DFT results

We ran DFT-r2SCAN on orthorhombic Sr3HgIn (space group Cmcm) and found that its real part of the dielectric constant at a wavelength of 633 nm is -8.3 and its imaginary part of the dielectric function at 633 nm is 8.4.